Compound; Symmetry; System; Theory; Result
FeRuP8; C2, No. 5; -; r2SCAN; theoretical band gap 0.91 eV
Ca6PdSi2; P-62m, No. 189; -; r²SCAN+rVV10; "shear modulus 12 GPa; Young's modulus 32 GPa"
Sc2ReRu; Fm-3m, No. 225; no spin; r2SCAN; formation energy -0.11 eV/atom
Mg2RuH4; Cmcm, No. 63; -; HSE06; theoretical least direct gap 2.97 eV